Calculations on ZrTi3Nb2N6 (space group P4/mmm) with PBEsol yield a N(E) within ~0.4 eV of EF of 0.427 states/eV per atom.